First-principles data

crystal, space group, case, functional, remark, result, experimental value
Hg2AlGa3Se4, Cm, -, HSE06, "doubtful: the cells may differ in a second way, such as a distortion that only some of them made, so their differences needn't come from the stated change", calculated band gap 1.88 eV, -
VIr2Rh, P4/mmm, +2% equibiaxial strain in (110), optB88-vdW, -, lowest optical phonon at the zone centre (negative if imaginary) 55.08 cm⁻¹, -
BeLi2Cl4, I-42m, -, PBEsol, -, volume 21.4 Å³ per atom, -
GaAl2AsBi2, P3m1, -, PBEsol, -, elastic constant C44 20.05 GPa; Poisson's ratio (Hill average) 0.284; longitudinal speed of sound in a polycrystal 3.706 km/s; transverse speed of sound in a polycrystal 2.036 km/s; elastic Debye temperature 220.6 K, -
Ag2SiSe3, Imm2, -, r2SCAN, -, density 5.395 g/cm³; mean distance to the nearest neighbour 2.399 Å; lattice constant a 3.882 Å; lattice constant b 12.08 Å; lattice constant c 6.312 Å; mean distance from the Ag site to its 4 nearest neighbours 2.650 Å, -
hafnium indium carbide (Hf2InC), R-3m, -, PBEsol, -, phonon-limited resistivity at 300 K 12.3 μΩ cm, "Hf2InC (211 MAX phase, P63/mmc): resistivity = 55 μΩ cm (300 K)"
SrSF6, C2/m, -, SG4, -, mean electronic relative permittivity 2.346; long-wavelength refractive index (mean over directions) 1.532, -
ZnHgSn2As4, I-4, -, HISS, -, volume 26.3 Å³ per atom, -
Ba4N2HI, R-3m, "ε_[0001] = +0.75%, uniaxial", r2SCAN, -, lowest optical phonon at the zone centre (negative if imaginary) 23.99 cm⁻¹; mean electronic relative permittivity 5.656; long-wavelength refractive index (mean over directions) 2.378, -
MgS2, Pnnm, -, GLLB-SC, -, calculated band gap 3.51 eV, -
Li2TlAsI6, R-3, -, WC, -, electron effective mass 0.47 electron masses, -
BaAgZnAl2, Imm2, -, HSE06, -, density of states within about 0.2 eV of the Fermi level 0.553 states/eV per atom, -
AgCuGa2S2Te2, C2, -, r2SCAN, without LO-TO splitting, highest zone-center phonon 315 cm⁻¹, -
ScB3N4, Pm, -, SCAN+rVV10, -, volume 8.1 Å³ per atom, -
YAgS2, P-421m, using the YAgSe2 cell parameters, DD-r²SCANH, -, calculated band gap 2.58 eV, -
Pd5Zn, P-62m, -, PET-MAD-S 1.6 (machine-learned potential), -, bulk modulus 164 GPa, -